{"formula": "orthorhombic N3Cl (chlorine azide)", "sg": "Cmc21", "xc": "r²SCAN+D3(BJ)", "volume [Å³/atom]": 16.6}
{"formula": "monoclinic C2FeY2", "sg": "C2/m", "case": "+1.5% biaxial strain parallel to (001)", "xc": "DFT (PBEsol)", "volume [Å³/atom]": 15.4}
{"formula": "trigonal Al2La3O9Ti", "sg": "P-3m1", "case": "at 12 gigapascals", "xc": "DFT (PBEsol)", "volume [Å³/atom]": 10.6}
{"formula": "orthorhombic OsCl4 (osmium tetrachloride)", "sg": "Cmmm", "case": "-1% biaxial strain parallel to (001)", "xc": "r²SCAN+D3(BJ)", "volume [Å³/atom]": 23.1}
{"formula": "NiAg8In5", "sg": "Amm2", "case": "at 10 GPa", "xc": "DFT (r2SCAN)", "volume [Å³/atom]": 17.0}
{"formula": "Ti5Nb", "sg": "Amm2", "case": "-1% uniaxial strain along [001]", "xc": "DFT (r2SCAN)", "volume [Å³/atom]": 17.4}
{"formula": "triclinic AgGaMg2SeTe3", "sg": "P1", "xc": "hybrid DFT (HSE06)", "volume [Å³/atom]": 30.5}
{"formula": "trigonal Mo2SSe3", "sg": "P3m1", "case": "+1.5% biaxial strain parallel to (0001)", "xc": "GFN1-xTB (tight binding)", "remark": "doubtful: it relaxed to a cell whose proportions differ from the given one's by over 8%", "volume [Å³/atom]": 20.1}